{"formula": "Pd5AuCu8", "sg": "Amm2", "case": "at 5 GPa", "xc": "DFT (PBEsol)", "electronic density of states near the Fermi level (within about 0.4 eV) [states/eV per atom]": 0.431}
{"formula": "Mo3VS3Se5", "sg": "P3m1", "xc": "DFT (LDA)", "electronic density of states near the Fermi level (within about 0.4 eV) [states/eV per atom]": 0.305, "spin polarisation near the Fermi level [%]": -4.76, "maximum site-projected spin moment [μB]": 0.368}
{"formula": "Ta2PdPtGe2", "sg": "Pmc21", "xc": "DFT (PBEsol)", "electronic density of states near the Fermi level (within about 0.4 eV) [states/eV per atom]": 0.538}
{"formula": "Sn8GePb7", "sg": "P-4", "case": "(110) plane strained biaxially by -0.8%", "xc": "DFT (PBEsol)", "electronic density of states near the Fermi level (within about 0.4 eV) [states/eV per atom]": 0.202, "mean biaxial stress (tension positive) [GPa]": -0.505}